Compound	Space group	System	Method	Remark	Result
ErCo6Si6	P6/mmm, no. 191	-	GGA-PBE	-	volume per atom 12 Å^3/atom
ZrTi3O8	P2/m	-	r²SCAN	-	theoretical Eg^dir 2.343 eV
La2HfN2S2	P-6m2, no. 187	-	GGA-PBE	-	volume per atom 20 Å^3/atom
ZrTaS3Te	P3m1, no. 156	-	PBE+D3(BJ)	-	density ρ 6.459 g/cm^3; mean distance to the closest neighbouring atom 2.570 Å; lattice parameter a 3.418 Å; c lattice constant 12.60 Å; mean Ta-site bond distance (CN = 6) 2.495 Å
MoSTe	Cm, no. 8	+4.5% uniaxial strain along [001]	GW (G₀W₀@PBEsol)	-	theoretical energy gap 0.7 eV
TaSbO5	I4mm, no. 107	-	optB88-vdW	-	theoretical energy gap 1.2 eV
ordered Ga0.5Al0.5N	Pm, no. 6	-	PBE+D3(BJ)	doubtful: the result may owe much to the strain of another method's geometry	theoretical energy gap 3.2 eV
AlBN2	Pmm2, no. 25	-	r²SCAN	-	theoretical energy gap 3.2 eV
GeSSe	P1, no. 1	-	LDA	doubtful: it includes the strain energy of another functional's geometry	heat of formation -0.3 eV atom⁻¹
PdRuGeSi	Pmn21	-	GGA-PBE	-	heat of formation -0.5 eV atom⁻¹
Li2ScTaRh4	R-3m	-	PET-OMat-S (machine-learned potential)	-	heat of formation -0.6 eV atom⁻¹
As2SeS2	-	two-dimensional (2D) nanosheet, +2% biaxial strain in its plane	BLYP	-	theoretical energy gap 2.0 eV
GeTiO3	Pm-3m	-	GW (G₀W₀@PBE)	-	theoretical energy gap 3.2 eV
RuCoNiSi6	P3m1, no. 156	-	PET-OMat-S (machine-learned potential)	-	bulk modulus K 151 GPa
HfSi6C7	R3m, no. 160	-	GGA-PBE	-	heat of formation -0.2 eV atom⁻¹
ordered Mg0.5Cd0.5Se	P3m1, no. 156	-	GGA-PBE	-	lowest zone-center optical phonon frequency (negative if imaginary) 43.54 cm^-1
InAlS3	R32, no. 155	-	LDA	-	reciprocal of the direction-averaged inverse hole effective mass 0.632 m0; Voigt–Reuss–Hill shear modulus 38.44 GPa; Young's modulus (Voigt–Reuss–Hill average) 101.7 GPa; second-order elastic constant C11 157.9 GPa; second-order elastic constant C12 80.12 GPa
PdPtS4O10	P-1, no. 2	-	rVV10	-	volume per atom 15 Å^3/atom
YScInN3	I4mm, no. 107	-	GGA-PBE	-	volume per atom 13 Å^3/atom
LiCdPtSn	F-43m, no. 216	-	r²SCAN	-	second-order elastic constant C44 56.14 GPa; VRH Poisson's ratio 0.363
ordered WS0.25Te1.75	Pm, no. 6	-	LDA	-	electron effective mass 0.47 m0
CaNiGeH	P4/nmm, no. 129	-1% biaxial strain in the (100) plane	LDA	-	DOS within ~0.2 eV of EF 0.360 states/eV per atom
GeSe	F-43m	-	r²SCAN	-	DOS within ~0.2 eV of EF 0.137 states/eV per atom
InB2P3	Imm2, no. 44	-	GGA-PBEsol	-	heat of formation -0.1 eV atom⁻¹